Simulation summary

## HNMe2 adsorbed on a free monolayer of h-BN, coverage 0.74 per nm², intact
r2SCAN+rVV10 results
shortest nonbonded distance from adsorbate N to surface B: 2.84 Å